tetragonal Y2ZrPt9 (P4/mmm) by r2SCAN -> bulk modulus 201 GPa
hexagonal CuIn3Ga3Ge2 (P-62m) by r2SCAN -> mean Bader basin volume (Cu) 15.6 Å³, mean Bader basin volume (In) 21.7 Å³, mean Bader basin volume (Ga) 17.9 Å³, mean Bader basin volume (Ge) 22.4 Å³
tetragonal SrPt2Al2 (P4/nmm) by r2SCAN -> nearest neighbours (Pt–Al) 2.52 Å, nearest neighbours (Sr–Pt) 3.31 Å
C22H18Cu4I4N4S2 (P-1) by r2SCAN+rVV10 shifted to the HSE06 gap -> refractive index at 589 nm (at 39° from b) 1.86, refractive index at 589 nm (at 33° from a) 2.15, refractive index at 589 nm (at 51° from b) 2.38
tetragonal La2Pd4Sn3Ge (P-4m2) by r2SCAN -> interband ε2 (0.5 eV) 76, interband ε2 (0.75 eV) 37, interband ε2 (1 eV) 25, interband ε2 (1.25 eV) 20, interband ε2 (1.5 eV) 16, interband ε2 (2 eV) 13
orthorhombic Pd2PtGe (Fmmm) by HSE06 -> calculated band gap with spin-orbit coupling 0.00 eV
cubic CaSnF6 (Fm-3m), 119Sn Mössbauer spectroscopy by r2SCAN -> isomer shift against CaSnO3 or SnO2 (Sn) -0.40 mm/s, quadrupole splitting (Sn) 0.00 mm/s
orthorhombic La3PdGe2 (Pnma) by r2SCAN -> electrons per atom (filled shells, La 5d) 2.0, band centre from the Fermi level (filled shells, La 5d) -1.93 eV, electrons per atom (filled shells, La 4f) 0.2, band centre from the Fermi level (filled shells, La 4f) -1.50 eV, electrons per atom (filled shells, Pd 4d) 9.2, band centre from the Fermi level (filled shells, Pd 4d) -3.58 eV
orthorhombic CsUPuO6 (Imma) by r2SCAN -> effective density of valence states at 300 K 3.1e+20 per cm³, distance to the next valence band of its spin 0.00 eV, distance to the valence top of the other spin 0.86 eV
monoclinic K2SrZrTe4 (P2/m) by r2SCAN+rVV10 -> calculated least direct gap 0.48 eV, calculated band gap with spin-orbit coupling 0.31 eV
hexagonal Sc6PdSi2 (P-62m) by r2SCAN -> calculated band gap 0.00 eV
rhombohedral Hf2GaN (R3m) by r2SCAN -> field gradient Vzz (Ga) -15.1 ×10²¹ V/m², field gradient's asymmetry (Ga) 0.00, quadrupole coupling size (Ga) 62.3 MHz, highest NQR line (Ga) 31.1 MHz, field gradient Vzz (N) -0.24 ×10²¹ V/m², field gradient's asymmetry (N) 0.00
Ba4Bi2N (I4/mmm) by r2SCAN+rVV10 -> log moment slope with log volume -0.06, hydrostatic bulk modulus 35.1 GPa
tetragonal Zr3Cu2 (P4/mmm) by r2SCAN -> magnetisation 0.16 T, spin polarisation at Fermi level 12 %
orthorhombic Sc2TiNi3 (Immm) by r2SCAN -> field gradient Vzz (Sc) 1.33 ×10²¹ V/m², field gradient's asymmetry (Sc) 0.61, quadrupole coupling size (Sc) 7.06 MHz, highest NQR line (Sc) 1.45 MHz, field gradient Vzz (Ti) -2.35 ×10²¹ V/m², field gradient's asymmetry (Ti) 0.52
Cu3Au-type HfPt3 by r2SCAN -> shear modulus 119 GPa, Young's modulus 309 GPa, Poisson ratio 0.29, density 19.7 g/cm³, hydrostatic bulk modulus 252 GPa, universal anisotropy index 0.17